First-principles data

Compound & Space group & Theory & Result \\
\hline
Bi1 Fe2 O6 Y1 & R3 & r²SCAN+U & electrons per atom (filled shells, Y 4d) 1.1; band centre from the valence band top (filled shells, Y 4d) -3.38 eV; electrons per atom (filled shells, Bi 6s) 1.8; band centre from the valence band top (filled shells, Bi 6s) -8.32 eV; electrons per atom (filled shells, Bi 6p) 1.3; band centre from the valence band top (filled shells, Bi 6p) -3.91 eV \\
Cs1 Cu1 La2 Se3 Te1 & Cmcm & r²SCAN+rVV10 & electrons per atom (filled shells, Cs 5p) 6.0; band centre from the valence band top (filled shells, Cs 5p) -8.13 eV; electrons per atom (filled shells, La 5d) 1.9; electrons per atom (filled shells, La 4f) 0.2; band centre from the valence band top (filled shells, La 4f) -1.31 eV; electrons per atom (filled shells, Cu 3d) 9.8 \\
NaTl2UCl6 & C2/m & r²SCAN+U & electrons per atom (filled shells, Tl 6s) 2.0; band centre from the valence band top (filled shells, Tl 6s) -5.52 eV; electrons per atom (filled shells, Tl 6p) 0.6; electrons per atom (filled shells, U 6d) 1.7; electrons per atom (filled shells, U 5f) 3.2; band centre from the valence band top (filled shells, U 5f) -0.10 eV \\
cesium tetramolybdate (Cs₂Mo₄O₁₃) & P1̄ & DFT-r2SCAN & electrons per atom (filled shells, Cs 5p) 6.0; band centre from the valence band top (filled shells, Cs 5p) -5.40 eV; electrons per atom (filled shells, Mo 4d) 3.4; band centre from the valence band top (filled shells, Mo 4d) -3.57 eV; electrons per atom (filled shells, O 2p) 4.7; band centre from the valence band top (filled shells, O 2p) -1.95 eV \\
Au3 Ba2 In4 Sb1 & P4̄m2 & DFT-r2SCAN & electrons per atom (filled shells, In 5p) 2.3; band centre from the Fermi level (filled shells, In 5p) -2.80 eV; electrons per atom (filled shells, Sb 5s) 1.6; band centre from the Fermi level (filled shells, Sb 5s) -9.43 eV; electrons per atom (filled shells, Sb 5p) 3.6; band centre from the Fermi level (filled shells, Sb 5p) -3.28 eV \\
Bi6 Ca5 Ga1 & C2/m & r²SCAN+rVV10 & electrons per atom (filled shells, Ga 4s) 1.8; band centre from the Fermi level (filled shells, Ga 4s) -5.24 eV; electrons per atom (filled shells, Ga 4p) 1.7; electrons per atom (filled shells, Bi 6s) 1.9; band centre from the Fermi level (filled shells, Bi 6s) -10.97 eV; electrons per atom (filled shells, Bi 6p) 4.0 \\
Ag1 F3 Ni1 & R3̄c & r²SCAN+U & electrons per atom (filled shells, Ag 4d) 10; band centre from the valence band top (filled shells, Ag 4d) -0.40 eV; electrons per atom (filled shells, Ni 3d) 8.1; band centre from the valence band top (filled shells, Ni 3d) -2.33 eV; electrons per atom (filled shells, F 2p) 5.7; band centre from the valence band top (filled shells, F 2p) -3.76 eV \\
Al3 Ca3 Ni1 Si2 & P6̄2m & DFT-r2SCAN & electrons per atom (filled shells, Ni 3d) 8.9; band centre from the Fermi level (filled shells, Ni 3d) -1.51 eV; electrons per atom (filled shells, Al 3p) 2.5; band centre from the Fermi level (filled shells, Al 3p) -2.76 eV; electrons per atom (filled shells, Si 3p) 3.6; band centre from the Fermi level (filled shells, Si 3p) -1.98 eV \\
VRhPd & Cmcm & DFT-r2SCAN & electrons per atom (filled shells, V 3d) 3.8; band centre from the Fermi level (filled shells, V 3d) -2.03 eV; electrons per atom (filled shells, Rh 4d) 8.2; band centre from the Fermi level (filled shells, Rh 4d) -3.04 eV; electrons per atom (filled shells, Pd 4d) 9.2; band centre from the Fermi level (filled shells, Pd 4d) -3.42 eV \\
Sb3 Sn3 Ti10 & P6̄2m & DFT-r2SCAN & electrons per atom (filled shells, Sb 5s) 1.5; band centre from the Fermi level (filled shells, Sb 5s) -10.54 eV; electrons per atom (filled shells, Sb 5p) 3.7; band centre from the Fermi level (filled shells, Sb 5p) -3.96 eV \\
Cu1 Pt3 Si4 Zr2 & P4̄m2 & DFT-r2SCAN & electrons per atom (filled shells, Zr 4d) 3.1; band centre from the Fermi level (filled shells, Zr 4d) -2.67 eV; electrons per atom (filled shells, Pt 5d) 8.9; band centre from the Fermi level (filled shells, Pt 5d) -4.97 eV; electrons per atom (filled shells, Cu 3d) 9.7; band centre from the Fermi level (filled shells, Cu 3d) -3.82 eV \\
Ag1 F3 Mg1 & Pnma & DFT-r2SCAN & electrons per atom (filled shells, Ag 4d) 10; band centre from the valence band top (filled shells, Ag 4d) -0.44 eV; electrons per atom (filled shells, F 2p) 5.8; band centre from the valence band top (filled shells, F 2p) -3.55 eV \\
Ta2WSe6 & C2/m & r²SCAN+rVV10 & electrons per atom (filled shells, Ta 5d) 3.8; electrons per atom (filled shells, W 5d) 5.0; band centre from the Fermi level (filled shells, W 5d) -2.89 eV; electrons per atom (filled shells, Se 4p) 4.3; band centre from the Fermi level (filled shells, Se 4p) -3.42 eV \\
Br13 Cu2 & P1̄ & r²SCAN+rVV10 & electrons per atom (filled shells, Cu 3d) 9.6; band centre from the valence band top (filled shells, Cu 3d) -1.82 eV; electrons per atom (filled shells, Br 4p) 5.1; band centre from the valence band top (filled shells, Br 4p) -2.68 eV \\
Cl6 Mg1 Tl1 U1 & P3̄1c & r²SCAN+U & electrons per atom (filled shells, Tl 6s) 2.0; band centre from the valence band top (filled shells, Tl 6s) -5.06 eV; electrons per atom (filled shells, Tl 6p) 0.6; electrons per atom (filled shells, U 6d) 1.6; electrons per atom (filled shells, U 5f) 3.2; band centre from the valence band top (filled shells, U 5f) -0.06 eV \\
rubidium uranyl nitrate (RbUO₂(NO₃)₃) & R3̄c & DFT-r2SCAN & electrons per atom (filled shells, Rb 4p) 6.0; band centre from the valence band top (filled shells, Rb 4p) -7.48 eV; electrons per atom (filled shells, U 6d) 1.7; band centre from the valence band top (filled shells, U 6d) -3.12 eV; electrons per atom (filled shells, U 5f) 2.6; band centre from the valence band top (filled shells, U 5f) -1.18 eV \\